At the r²SCAN level, strontium calcium palladium nitride (SrCa2PdN) (P4/mmm) shows a real part of the dielectric function at 633 nm of 8.1 and an optical dielectric constant (imaginary part, 633 nm) of 9.8.
According to r²SCAN+rVV10, the Sr-Pd-Pt-Bi compound Sr2PdPtBi4 (Amm2) has a real part of the dielectric function at 633 nm of -1.8 and an optical dielectric constant (imaginary part, 633 nm) of 12.
At the r²SCAN level, the Sr-Pt-Cu-Ga compound SrPt2CuGa (I-4m2) shows a real part of the dielectric function at 633 nm of -0.08 and an optical dielectric constant (imaginary part, 633 nm) of 16.
At the r²SCAN level, Sc3S4 (I4/mmm) shows a real part of the dielectric function at 633 nm of 5.0 and an optical dielectric constant (imaginary part, 633 nm) of 0.91.
At the r²SCAN level, the Sc-Ru-Rh-Al compound ScRuRhAl (F-43m) shows a real part of the dielectric function at 633 nm of -0.13 and an optical dielectric constant (imaginary part, 633 nm) of 17.
At the r²SCAN level, strontium platinum tin germanide (Sr2Pt4Sn3Ge) (P-4m2) shows a real part of the dielectric function at 633 nm of -10 and an optical dielectric constant (imaginary part, 633 nm) of 13.
At the r²SCAN level, Hf2NiGeSi (C2/m) shows a real part of the dielectric function at 633 nm of 7.1 and an optical dielectric constant (imaginary part, 633 nm) of 22.
At the r²SCAN level, the Y-Ru-Al compound YRuAl3 (Pm-3m) shows a real part of the dielectric function at 633 nm of 3.8 and an optical dielectric constant (imaginary part, 633 nm) of 18.
At the r²SCAN+rVV10 level, La2NiCuBi4 (P-4m2) shows a real part of the dielectric function at 633 nm of 4.3 and an optical dielectric constant (imaginary part, 633 nm) of 15.
According to r²SCAN, the W-Rh-Pt compound WRh4Pt4 (I4/mmm) has a real part of the dielectric function at 633 nm of -16 and an optical dielectric constant (imaginary part, 633 nm) of 46.
At the r²SCAN level, thorium chromium silicide (ThCr2Si2) (I4/mmm) shows a real part of the dielectric function at 633 nm of 14 and an optical dielectric constant (imaginary part, 633 nm) of 22.
According to r²SCAN, the Ca-Pt-Au-Zn compound Ca2Pt3AuZn4 (P-4m2) has a real part of the dielectric function at 633 nm of -7.7 and an optical dielectric constant (imaginary part, 633 nm) of 17.